Calculated properties

| Compound | Symmetry | Case | Method | Remark | Result |
|---|---|---|---|---|---|
| HfCu$_{2}$S$_{2}$Se | C2/m | - | HSE06 | - | theoretical E$_{gap}$ 1.67 eV |
| AuPd$_{9}$Mg$_{2}$ | P4/mmm | nickel atom occupying a gold lattice site, 1 of 4 replaced | r²SCAN+rVV10 | doubtful | net magnetic moment of the simulation cell (spin only) 2.497 μ_B |
| Cu$_{5}$Pt$_{5}$Y$_{2}$ | Pmmm | - | optB88-vdW | - | density of states within about 0.4 eV of the Fermi energy 0.386 states/eV per atom |
| Mn2IrNi3Ga2 | P-4m2 | Au substituting for Ni (site 2 of 3), 1 in 12 | optPBE-vdW | - | density of states within about 0.4 eV of the Fermi energy 0.579 states/eV per atom; spin polarisation in the vicinity of the Fermi level 12.11 %; net magnetic moment of the simulation cell (spin only) 31.49 μ_B; maximum spin magnetic moment on a single atom 3.277 μ_B |